* Na2MgSnTe4 [I-42m, #121]: r2SCAN+rVV10 (remark: without LO-TO splitting) highest zone-center phonon 259 cm⁻¹
* La3CuGeO7 [P63]: r2SCAN meta-GGA (remark: without LO-TO splitting) highest zone-center phonon 756 cm⁻¹
* Bi2O3 [P-421c, #114]: r2SCAN+rVV10 (remark: without LO-TO splitting) highest zone-center phonon 638 cm⁻¹
* SrTh2N2F4 [I4/mmm, #139]: r2SCAN+rVV10 (remark: without LO-TO splitting) highest zone-center phonon 620 cm⁻¹
* PtHf2N2Br4 [C2/m, #12]: r2SCAN+D4 (remark: without LO-TO splitting) highest zone-center phonon 689 cm⁻¹
* TlTaBr6 [C2/c, #15]: r2SCAN+rVV10 (remark: without LO-TO splitting) highest zone-center phonon 242 cm⁻¹
* LiAl(CN2)2 [Pbcn]: r2SCAN+D4 (remark: without LO-TO splitting) highest zone-center phonon 2327 cm⁻¹
* LaTeCl [Pnma, #62]: r2SCAN+rVV10 (remark: without LO-TO splitting) highest zone-center phonon 204 cm⁻¹
* KHg2ScTe4 [C2/m, #12]: r2SCAN meta-GGA (remark: without LO-TO splitting) highest zone-center phonon 214 cm⁻¹
* BaB2O3F2 [P31m, #157]: r2SCAN meta-GGA (remark: without LO-TO splitting) highest zone-center phonon 1043 cm⁻¹
* BaSrNCl [P21/m]: DFT (PBEsol) (remark: without LO-TO splitting) highest zone-center phonon 380 cm⁻¹
* CoScO3 [R3c]: r2SCAN meta-GGA (remark: without LO-TO splitting) highest zone-center phonon 646 cm⁻¹
* KBe2Br3Cl2 [C2, #5]: DFT (PBEsol) (remark: without LO-TO splitting) highest zone-center phonon 600 cm⁻¹
* Na2Te4O11 [Imm2, #44]: r2SCAN meta-GGA (remark: without LO-TO splitting) highest zone-center phonon 784 cm⁻¹
* Ho(IO3)3 [R-3, #148]: r2SCAN+D4 (remark: without LO-TO splitting) highest zone-center phonon 856 cm⁻¹
* SbBO4 [I41/amd, #141]: r2SCAN meta-GGA (remark: without LO-TO splitting) highest zone-center phonon 975 cm⁻¹
* Cs2ZrSCl4 [P4mm]: r2SCAN meta-GGA (remark: without LO-TO splitting) highest zone-center phonon 302 cm⁻¹
* TlTaI2Cl6 [P-1, #2]: r2SCAN+rVV10 (remark: without LO-TO splitting) highest zone-center phonon 379 cm⁻¹
* Ba13Sn8Si6As22 [I-42m, #121]: r2SCAN+rVV10 (remark: without LO-TO splitting) highest zone-center phonon 412 cm⁻¹
* Na2Li4Br3Cl3 [Cm]: r2SCAN meta-GGA (remark: without LO-TO splitting) highest zone-center phonon 364 cm⁻¹
* CaMoN2 [P63/mmc, #194]: r2SCAN meta-GGA (remark: without LO-TO splitting) highest zone-center phonon 776 cm⁻¹
* matlockite-type BiOCl: HSE06 hybrid DFT (remark: without LO-TO splitting) highest zone-center phonon 508 cm⁻¹
* tetragonal CsAuCl3 perovskite: r2SCAN+rVV10 (remark: without LO-TO splitting) highest zone-center phonon 330 cm⁻¹
* Rb2CaMg(BO3)2 [P-3m1, #164]: HSE06 hybrid DFT (remark: without LO-TO splitting) highest zone-center phonon 1175 cm⁻¹